Within HSE06+D3(BJ), As substituting for Se (site 5 of 5) in Zr2Sn3S5Se5 (P3m1) (1 in 15) (remark: doubtful) is found to have a theoretical largest gap near EF of 0.577 eV.
Within B1WC, substitutional boron on the germanium site in monoclinic Ba2GeP2 (P2_1/c) (substituted fraction x = 1/8) (remark: doubtful) is found to have a theoretical largest gap near EF of 0.654 eV and a theoretical energy gap between occupied and unoccupied states of 0.654 eV.
monoclinic Ga4AlAs2Sb3 (Cm) was studied in r²SCAN, where its theoretical largest gap near EF equals 0.713 eV and its theoretical energy gap between occupied and unoccupied states equals 0.713 eV.
Within HSE06, substitutional iridium on the zirconium site in reidite (ZrSiO4) (I4_1/a) (substituted fraction x = 1/8) (remark: doubtful) is found to have a theoretical largest gap near EF of 1.986 eV. Measurements on undoped ZrSiO4 (amorphous) find a band gap of 6.0 eV.
Substitutional hafnium on the titanium site (site 1 of 3) in orthorhombic Ti5Pt5Ge2Si3 (Imm2) (Hf doping level: 20%) was studied in DD-RSH-CAM+SOC, where its theoretical largest gap near EF equals 1.387 eV and its theoretical energy gap between occupied and unoccupied states equals 1.387 eV.
monoclinic Ba2BiSbO6 (C2/m) was studied in r²SCAN, where its theoretical largest gap near EF equals 2.281 eV and its theoretical energy gap between occupied and unoccupied states equals 2.281 eV.
monoclinic Na2Ga2O2SSe (Pm) was studied in r²SCAN, where its theoretical largest gap near EF equals 2.935 eV and its theoretical energy gap between occupied and unoccupied states equals 2.935 eV.
Within DSH, cubic NaAg3S2 (Fd-3m) is found to have a theoretical largest gap near EF of 2.273 eV and a theoretical energy gap between occupied and unoccupied states of 2.273 eV.
Substitutional hafnium on the titanium site (site 1 of 4) in rhombohedral Ti2Pt2GeSi (R3m) (Hf doping level: 25%) was studied in LDA, where its theoretical largest gap near EF equals 0.975 eV and its theoretical energy gap between occupied and unoccupied states equals 0.975 eV.
P substituting for O (6-fold site) in Ca2Ga2O5 (Ima2) (1 in 20) was studied in HSE06, where its theoretical largest gap near EF equals 1.812 eV, its theoretical energy gap between occupied and unoccupied states equals 1.812 eV, its total magnetic moment per cell equals 1 μB and its largest atomic spin magnetic moment equals 0.380 μB.
Within ωB97X, substitutional strontium on the rubidium site in tetragonal RbNaMg2P2 (P4mm) (substituted fraction x = 1/8) (remark: doubtful: the k-mesh, or the interpolation on it, may be too coarse) is found to have a theoretical largest gap near EF of 2.904 eV, a total magnetic moment per cell of 1 μB and a largest atomic spin magnetic moment of 0.019 μB.
Within HSE06, Sb substituting for Y in 2H-YCuO2 (P63/mmc) (1 in 8) is found to have a theoretical largest gap near EF of 3.373 eV and a theoretical energy gap between occupied and unoccupied states of 3.373 eV. Experiment gives undoped YCuO2 (phase not stated) an optical gap of 3.5 eV.
Within GW (G₀W₀@r2SCAN), substitutional tellurium on the sulfur site (next to 2 Sn and 1 Zr) in monoclinic ZrSn3S4Se4 (C2/m) (substituted fraction x = 1/8) is found to have a theoretical largest gap near EF of 0.558 eV and a theoretical energy gap between occupied and unoccupied states of 0.558 eV.
Within HSE06, Pt substituting for Ag (10-fold site) in SrAgO2 (C2/m) (1 in 6) (remark: doubtful) is found to have a theoretical largest gap near EF of 0.950 eV.
Substitutional bismuth on the cadmium site in ilmenite CdSnO3 (R-3) (substituted fraction x = 1/8) was studied in HSE06, where its theoretical largest gap near EF equals 2.329 eV and its theoretical energy gap between occupied and unoccupied states equals 0.000 eV. In experiments on undoped CdSnO3 (ilmenite, R-3), the band gap is 3.07 eV.
A neutral missing calcium atom in monoclinic K3CaHP2O8 (C2/m) (simulation box of 60 atoms) was studied in HSE06, where its theoretical largest gap near EF equals 5.999 eV, its total magnetic moment per cell equals 2 μB and its largest atomic spin magnetic moment equals 0.217 μB.
Within LDA, Bi substituting for Sn in SnTi3O7 (P21/m) (1 in 4) is found to have a theoretical largest gap near EF of 1.480 eV and a theoretical energy gap between occupied and unoccupied states of 0.000 eV.
Within HSE06+SOC, substitutional bromine on the iodine site (site 3 of 3) in monoclinic LuSbI6 (C2) (substituted fraction x = 1/24) is found to have a theoretical largest gap near EF of 2.684 eV and a theoretical energy gap between occupied and unoccupied states of 2.684 eV.
Within HSE06, substitutional arsenic on the sulfur site (site 1 of 3) in orthorhombic Cu2CdSiS4 (Pmn2_1) (substituted fraction x = 1/16) is found to have a theoretical largest gap near EF of 1.314 eV, a theoretical energy gap between occupied and unoccupied states of 0.632 eV, a total magnetic moment per cell of 1 μB and a largest atomic spin magnetic moment of 0.216 μB. As measured, undoped Cu2CdSiS4 (wurtz-stannite, Pmn21) has a band gap of 2.45 eV (300 K, indirect).
A neutral Se-on-Sn antisite in SnGe4S2Se3 (R3m) (40-atom cell) was studied in r²SCAN (remark: doubtful: it relaxed to a cell whose proportions differ from the given one's by over 8%), where its theoretical largest gap near EF equals 0.271 eV and its theoretical energy gap between occupied and unoccupied states equals 0.000 eV.
A neutral Se interstitial in Cd3Zn2SSe4 (Cm) (30-atom cell) was studied in HSE06, where its theoretical largest gap near EF equals 1.524 eV and its theoretical energy gap between occupied and unoccupied states equals 1.524 eV.
Within HSE06, substitutional lead on the indium site in tetragonal InGa4BAs6 (P-4m2) (substituted fraction x = 1/4) is found to have a theoretical largest gap near EF of 0.337 eV and a theoretical energy gap between occupied and unoccupied states of 0.000 eV.
Within HSE06, monoclinic MgPbSn2Te4 (P2/m) is found to have a theoretical largest gap near EF of 0.241 eV and a theoretical energy gap between occupied and unoccupied states of 0.241 eV.
Within r²SCAN, substitutional palladium on the magnesium site in rocksaline MgMoN2 (substituted fraction x = 1/8) is found to have a theoretical largest gap near EF of 0.797 eV and a theoretical energy gap between occupied and unoccupied states of 0.000 eV.